First-principles data

crystal, symmetry, theory, result
NiAg4Al5, P3m1, LDA, DOS near E_F (about ±0.2 eV) 0.370 states/eV per atom
ScPtAu2, "P4/mmm, #123", r2SCAN+SOC, calculated band-gap energy 0.00 eV
ZrNiSi2, "Cmcm, #63", PBEsol, softest optical mode frequency at q = 0 (negative if unstable) 117.6 1/cm
Co3AgCu4, "Pmm2, #25", SevenNet-l3i5 (machine-learned potential), softest optical mode frequency at q = 0 (negative if unstable) 65.20 1/cm